DFT results

According to ωB97X-D3(BJ), gaseous ReS3 (name: rhenium trisulfide) has a distance between the central Re atom and a coordinating S atom of 2.084 Å and a S–Re–S angle of 117 °. At the ωB97X-D3(BJ) level, gaseous ReS3⁺ (singlet, cation of: rhenium trisulfide) shows a distance between the central Re atom and a coordinating S atom of 2.061 Å and a S–Re–S angle of 108 °.